Simulation summary

Ag2 Ba1 Te4 Zr1 (Cmm2, #35) was studied in GGA-PBE, where its cell volume per atom equals 36 Å³/atom.